DFT results

CsCl-type PdZr / DFT-PBE / volume 19 Å³ per atom
FeGe4Mn3 (R3, #146), 2 GPa / DFT-PBE / lattice constant a 6.683 Å / lattice constant c 8.150 Å / density 8.077 g/cm³ / mean distance to the nearest neighbour 2.400 Å / shortest distance from Mn to its first shell of neighbours 2.411 Å / longest distance from Mn to its first shell of neighbours 2.911 Å
HfO4Ti (P-4m2, #115) / DFT-HSE06 / calculated band gap 3.9 eV [experiment: HfO4Ti (orthorhombic, Pbcn): optical gap 3.42 eV (nanostructure, nanocrystalline sputtered film, allowed indirect transition, optical transmission)]
C4MoTa3 (Pm-3m, #221) / PET-OMat-S (machine-learned potential) / volume 11 Å³ per atom
Ba2BiNbO6 (Pmm2, #25) / DFT-PBE (remark: doubtful: it includes the strain energy of another functional's geometry) / formation energy -2.5 eV per atom
CaGeLi2O4 (I-42m, #121), (001) in-plane biaxial strain of -0.5% / SevenNet-l3i5 (machine-learned potential) / energy relative to the unstrained cell 0.231 meV/atom / mean in-plane stress, positive in tension -0.655 GPa
AsCoO2S (Pmm2, #25), 4.5 GPa / rev-vdW-DF2 / net magnetic moment 0.0 μB per atom
Al2Ga4HfMn6 (Immm, #71) / DFT-PBE / formation energy -0.2 eV per atom